DFT results

## B-substituted wurtzite Al$_{0.67}$Sc$_{0.33}$N (8.33% cation-site substitution), (0001)-oriented film at 0% biaxial strain, single Al$_{28}$Sc$_{16}$B$_4$N$_{48}$ special quasirandom structure
LDA results
remark: not checked against measurements
a-axis length: 3.229 Å
lattice parameter c: 4.835 Å

## polar orthorhombic (Pca21) ZrO2 with La on 12.5% of the cation sites, Si on 6.25% of the cation sites and compensating vacancies on 3.12% of the O sites, stress-free, one quasi-random Zr26La4Si2O62 cell
r2SCAN+rVV10 results
remark: not checked against measurements; the polar phase is strongly distorted
a-axis length: 5.364 Å
cell length b: 5.123 Å
lattice parameter c: 5.157 Å

## B4 ZnO with 4.17 uncompensated O vacancies per 100 O sites, fully relaxed Zn$_{48}$O$_{46}$ supercell
PBEsol results
remark: not checked against measurements
a-axis length: 3.209 Å
lattice parameter c: 5.170 Å

## wurtzite AlN with Hf on 2.08% of the cation sites and C on 2.08% of the anion sites, stress-free, one quasi-random Al47HfCN47 cell
PBEsol results
remark: not checked against measurements
a-axis length: 3.131 Å
lattice parameter c: 4.974 Å